formula	space group	system	method	remark	result
Co2PdSiO4	Fmm2	+1.5% (001) biaxial strain	HSE	-	maximum atom-resolved spin moment 2.639 μ_B
RuInF6	R-3m	-	HSE	not the ground state	maximum atom-resolved spin moment 1.890 μ_B
CrIBr2	C2	opposite spins on successive (100) layers	HSE12	-	maximum atom-resolved spin moment 3.082 μ_B
Mn2P2O7	P21/c	-	PBEsol+SOC	-	maximum atom-resolved spin moment 4.518 μ_B; magnitude of the largest atomic orbital magnetic moment 0.000 μ_B
K2AgMnBr6	C2/m	opposite spins on successive (110) layers	HSE	-	maximum atom-resolved spin moment 4.189 μ_B
MnGe4S5	I4	opposite spins on successive (101) layers	GGA-PBEsol	-	maximum atom-resolved spin moment 4.132 μ_B; energy relative to the FM-initialized state -64.38 meV per Mn atom
Ca2NiN2	I4/mmm	+2.4% shear strain between [001] and [110]	HSE	-	maximum atom-resolved spin moment 1.248 μ_B; strain-induced change in total energy 1.003 meV per atom; tangential stress 0.868 GPa
Cu2Cr3SbSe8	R-3m	↑↑ spin arrangement	GGA-PBEsol	-	maximum atom-resolved spin moment 2.745 μ_B; N(E) within ~0.4 eV of EF 0.388 states/eV per atom; spin polarisation in the vicinity of the Fermi level 38.58 %